DFT results

[PBE0-D3(BJ)/SMD//B3LYP-D4] aqueous Si–O hydrolysis (cluster: Si(OSiH3)2(OH)-OSiH3, model for: SiO2, reagent: H2O, assisting species: HF), explicit solvation by 3 further H2O, 1 mol dm⁻³ etchant, by an associative mechanism (remark: this method missed its lab check): Gibbs energy barrier at 25 °C (largest rise from the reactants or any minimum reached first) = 85.3 kJ/mol, log10 of the Eyring rate per bond in s⁻¹ (25 °C, 1 mol/L of etchant) = -2.1
[LC-ωPBE-D3(BJ)/SMD//B3LYP-D4] aqueous Si–O hydrolysis (cluster: Si(OSiH3)F2-OSiH3, model for: SiO2, reagent: H2O, assisting species: NH3), 1 M etchant, 3 more waters treated explicitly, associative channel, distinct from the lowest-lying path found (remark: this method missed its lab check): Gibbs energy barrier at 25 °C (largest rise from the reactants or any minimum reached first) = 60.0 kJ/mol
[ωB97M-V/SMD//B3LYP-D4] reaction of Ge(OH)3-OH with H3PO4 in water that breaks the Ge-O bond, 1 M etchant, 3 more waters treated explicitly, associative channel, distinct from the lowest-lying path found (remark: this method missed its lab check): Gibbs energy barrier at 25 °C (largest rise from the reactants or any minimum reached first) = 44.4 kJ/mol
[LC-ωPBE-D3(BJ)/SMD//B3LYP-D4] the aqueous cleavage of the Hf-N bond of Hf(NH2)3-NHHf(NH2)3 (a cluster model of a nitrogen-rich nitride of Hf) by water, 3 further explicit waters, in pure water, hydrolysis (remark: this method missed its lab check; the metal has fewer neighbors than in many solids, so may react far more easily than its film; the metal may hold too few waters; ωB97M-V's barriers on metals are below measured ones; forms with a further bridge, which can be much lower, were left out): Gibbs energy barrier at 25 °C (largest rise from the reactants or any minimum reached first) = 57.3 kJ/mol, log10 of the Eyring rate per bond in s⁻¹ (25 °C, in pure water) = 2.8
[ωB97M-V/SMD//B3LYP-D4] reaction of the OH⁻ anion with GeHF2–SiH3 (model compound for SiGe) that cleaves the Ge–Si linkage in water, explicit solvation by 3 further H2O, 1 mol dm⁻³ etchant, by an associative mechanism (remark: this method missed its lab check; rough, as its top isn't a saddle; ωB97M-V's barriers for Ge and SiGe are far above those from measured etch rates): Gibbs energy barrier at 25 °C (largest rise from the reactants or any minimum reached first) = 131.6 kJ/mol, log10 of the Eyring rate per bond in s⁻¹ (25 °C, 1 mol/L of etchant) = -10.3, log10 of the second-order Eyring rate constant per bond in L mol⁻¹ s⁻¹ (25 °C, dilute limit) = -1.5
[LC-ωPBE-D3(BJ)/SMD//B3LYP-D4] hydrolysis of the Si-Si bond in Si(SiH3)3-SiH3 (a cluster model of silicon) in aqueous solution, extra explicit H2O: 3, medium: pure water, mechanism: direct with no adduct (remark: this method missed its lab check): Gibbs energy barrier at 25 °C (largest rise from the reactants or any minimum reached first) = 167.7 kJ/mol, log10 of the Eyring rate per bond in s⁻¹ (25 °C, in pure water) = -16.6
[ωB97M-V/SMD//B3LYP-D4] cleavage of the Si–C bond in Si(CH3)3-CH3, a molecular model of low-k organosilicate glass, by the HF2⁻ ion in water, reactants plus 3 explicit H2O, etchant conc. 1 M, direct non-adduct route (remark: this method missed its lab check; B3LYP-D4 and ωB97M-V disagree, so the saddle may be misplaced): Gibbs energy barrier at 25 °C (largest rise from the reactants or any minimum reached first) = 171.3 kJ/mol, log10 of the Eyring rate per bond in s⁻¹ (25 °C, 1 mol/L of etchant) = -17.2, log10 of the second-order Eyring rate constant per bond in L mol⁻¹ s⁻¹ (25 °C, dilute limit) = -17.2
[ωB97M-V/C-PCM//B3LYP-D4] Si–N bond scission by aqueous HF/CH3COOH in the SiN_x model cluster Si(NHSiH3)2F-NHSiH3, reactants plus 3 explicit H2O, preformed etchant complex conc. 1 M, associative mechanism (remark: this method missed its lab check; ωB97M-V's Si-N barriers are far below those from measured etch rates): Gibbs energy barrier at 25 °C (largest rise from the reactants or any minimum reached first) = 58.7 kJ/mol, log10 of the Eyring rate per bond in s⁻¹ (25 °C, 1 mol/L of preassociated etchant) = 2.5